Computed values

DFT (PBEsol) run on α-Co2Si, (110) facet, 7.3 Å film finished: magnetic moment = 0.42 μB per atom
PBEsol+DMFT run on ZrTiCu, (110) film, about 9 Å thick, with Ag for the outermost Cu finished: largest lasting moment of a d shell in the paramagnet = 0.571 μB, largest instantaneous moment of a d shell = 1.760 μB, mass enhancement of the quasiparticles = 1.215